Calculated properties

Task: estimate the r2SCAN meta-GGA result for Zr5Ga2Sn (I4/mcm).
Answer: total magnetic moment per atom 0.48 μB/atom

Task: estimate the r2SCAN meta-GGA result for CaMg2BiN (P4/mmm).
Answer: mean Bader effective charge QB of Ca 1.36 e, mean Bader effective charge QB of Mg 1.63 e, mean Bader effective charge QB of Bi -2.22 e and mean Bader effective charge QB of N -2.40 e

Q: What does r2SCAN meta-GGA give for CuZn2TeO6 (P2_1/c)?
A: The calculated Eg (direct) is 1.65 eV and the calculated band gap with SOC is 1.60 eV.

Q: What does r2SCAN meta-GGA give for Sc2HfAg (P4/mmm)?
A: The plasma frequency is 3.78 eV, the vF,rms is 3.50 ×10⁵ m/s, the product of resistivity and mean free path is 12.9 ×10⁻¹⁶ Ω m², the lowest plasma frequency ωp is 2.90 eV, the maximum plasma energy ħω_p is 4.15 eV and the ρλ product along the best axis is 10.9 ×10⁻¹⁶ Ω m².

Task: estimate the r2SCAN meta-GGA result for K2Mg2TeO6 (C2/m).
Answer: ΔHf -2.10 eV atom⁻¹

Task: estimate the r2SCAN meta-GGA result for Zr2ON2 (P1).
Answer: electron effective mass at 20° from the normal to the ac plane 0.65 m0, effective mass mn* for electrons 18° away from [01−1] 0.69 m0 and electron effective mass at 16° from the a axis 0.74 m0

Q: What does r²SCAN+U give for MnGaTaO6 (P4_2nm)?
A: The total magnetic moment per atom is 0.00 μB/atom.

Task: estimate the r2SCAN meta-GGA result for Zr3CNS (P-3m1).
Answer: ΔHf -1.60 eV atom⁻¹

Q: What does r2SCAN meta-GGA give for K2Ag (P6/mmm)?
A: The reflectance at a wavelength of 450 nm is 53 %, the reflectance at a wavelength of 550 nm is 59 %, the reflectance at a wavelength of 633 nm is 54 % and the reflectance at a wavelength of 650 nm is 52 %.

Q: What does r²SCAN+rVV10 give for C4H10ClNO2 (P2_1/c)?
A: The electric field gradient Vzz at N is 2.63 ×10²¹ V/m², the asymmetry parameter η of the N EFG tensor is 0.11, the modulus of the nitrogen nuclear quadrupole coupling e²Qq/h is 1.30 MHz, the highest NQR transition frequency for N is 1.01 MHz, the electric field gradient Vzz at Cl is 2.58 ×10²¹ V/m² and the asymmetry parameter η of the Cl EFG tensor is 0.65.

Q: What does HSE06 hybrid DFT give for MgMnInCl5 (C2/c)?
A: The max. abs. magnetic moment per Mn atom (within atomic spheres) is 4.35 μB.

Task: estimate the r2SCAN meta-GGA result for ScMgCu4Al2 (P4/mmm).
Answer: electron occupation of the 3d subshell per scandium atom 2.1, occupied Sc 3d band center relative to the Fermi level -2.34 eV, electron occupation of the 3d subshell per copper atom 9.7, occupied Cu 3d band center relative to the Fermi level -3.58 eV, electron occupation of the 3p subshell per aluminum atom 3.1 and occupied Al 3p band center relative to the Fermi level -3.17 eV